- gas-phase ligand exchange AlF3 + Si(CH3)3(N(CH3)2) → Al(N(CH3)2)F2 + SiF(CH3)3: transition-state theory with Eckart tunneling on ωB97M-V//ωB97X-D3(BJ) (remark: not checked against measurements; overstated, as the saddle lies below the reactants; the pair may be trapped as a complex) log10 rate constant (cm3 molecule-1 s-1, 100 °C, high-P limit) -9.6, log10 rate constant (cm3 molecule-1 s-1, 200 °C, high-P limit) -10.5, log10 rate constant (cm3 molecule-1 s-1, 300 °C, high-P limit) -11.4, log10 rate constant (cm3 molecule-1 s-1, 400 °C, high-P limit) -12.0